Computed values

1. CuAl(001) surface Cu vacancy (C2/m, Al/Cu-terminated), ideal cut, lowest-energy termination, cell with β = 125°: RPBE + transition-state theory with r2SCAN vibrations (remark: the same calculation in r2SCAN missed its lab check on pure metals' adatoms; a lower path may exist) log10 of the defect diffusivity perpendicular to [01̄0] in cm²/s at 300 °C -13.1, log10 of the surface mass-transport diffusivity δD (cm³/s) at 100 °C across [01̄0], stoichiometric crystal -30.6, log10 of the surface mass-transport diffusivity δD (cm³/s) at 300 °C across [01̄0], stoichiometric crystal -22.6, log10 of the surface mass-transport diffusivity δD (cm³/s) at 400 °C across [01̄0], stoichiometric crystal -20.4
2. IrSi (Pnma), Ir on Si's site paired with one Si vacancy: RPBE + transition-state theory with r2SCAN vibrations (remark: the same calculation in r2SCAN missed its lab check on diffusion in compounds; the perfect crystal would probably distort at 0 K; a lower path may exist; the crystal distorts easily, so it may depend on the cell) log₁₀ of the defect's own diffusivity parallel to c (cm²/s, not multiplied by defect concentration) at 300 °C -15.4
3. orthorhombic dinickel silicide (Ni₂Si) (Pnma), Ni self-interstitial: r2SCAN + transition-state theory with r2SCAN vibrations (remark: this method missed its lab check on diffusion in compounds) log₁₀ of the defect's own diffusivity parallel to c (cm²/s, not multiplied by defect concentration) at 300 °C -4.8
4. HfSi2 (Cmcm), Hf vacancy: r2SCAN + transition-state theory with r2SCAN vibrations (remark: this method missed its lab check on diffusion in compounds; a lower path may exist) log₁₀ of the defect's own diffusivity parallel to c (cm²/s, not multiplied by defect concentration) at 300 °C -47.7
5. Pd adatom on the Si-terminated (011) surface of MnP-type PdSi, ideal cut, lowest-energy termination: PBEsol + transition-state theory with r2SCAN vibrations (remark: the same calculation in r2SCAN missed its lab check on pure metals' adatoms; this ideal face wouldn't be stable in equilibrium) log₁₀(D_∥ / cm² s⁻¹) of the defect at 300 °C, parallel to [100] -9.1, log10 [δ_sD_s (cm³/s)] along [100], 100 °C, stoichiometric compound -37.0, log10 [δ_sD_s (cm³/s)] along [100], 300 °C, stoichiometric compound -27.3, log10 [δ_sD_s (cm³/s)] along [100], 400 °C, stoichiometric compound -24.6
6. Al3Hf (I4/mmm), Hf vacancy, D022 structure: RPBE + transition-state theory with r2SCAN vibrations (remark: the same calculation in r2SCAN missed its lab check on diffusion in compounds) log10 of the defect diffusivity in the basal plane in cm²/s at 300 °C -24.3
7. Os2Al3 (I4/mmm), Os vacancy: PBEsol + transition-state theory with r2SCAN vibrations (remark: the same calculation in r2SCAN missed its lab check on diffusion in compounds; a lower path may exist; uses lower magnetic states in which it wasn't relaxed) log10 of the defect diffusivity in the basal plane in cm²/s at 300 °C -24.0
8. orthorhombic Al1 Hf1 (Cmcm), vacancy on the Al sublattice: PBEsol + transition-state theory with r2SCAN vibrations (remark: the same calculation in r2SCAN missed its lab check on diffusion in compounds; a lower path may exist) log10 of the defect diffusion coefficient along the b axis in cm²/s at 300 °C -44.4